Simulation summary

compound; space group; method; Curie–Weiss temperature [K]
Ba4CaMn2MoO12; R3m; r2SCAN+U; -63
ZnTiSc2C; P4/mmm; DFT-r2SCAN; 26